Computed values

| Formula | Space group | expt. | Theory | Result |
|---|---|---|---|---|
| Cu3N | Pm-3m | formation enthalpy 17.8 kcal/mol (298 K) | optB86b-vdW | formation energy 0.26 eV per atom |
| rhombohedral K$_{3}$B$_{6}$O$_{10}$Cl | R3m | - | HSE06+D3 | formation energy -2.53 eV per atom |
| scheelite WSrO$_{4}$ | - | - | r²SCAN+rVV10 | volume 14.4 Å³ per atom |
| orthorhombic HgGdCsSe$_{3}$ | Cmcm | - | revPBE | spin moment of Gd 6.89 μB |